Calculated properties

## Ru2IrO6 in P42/mnm
r²SCAN results
net moment: 0.00 μB/atom

## Mg3MoN4 in P1
r²SCAN results
net moment: 0.00 μB/atom

## monoclinic CoIn$_2$Te$_4$ in Cm
r²SCAN results
remark: the magnetic order is undecided
net moment: 0.14 μB/atom

## tetragonal Ca$_2$PbTe$_3$ in P4/nmm
r2SCAN+rVV10 results
net moment: 0.00 μB/atom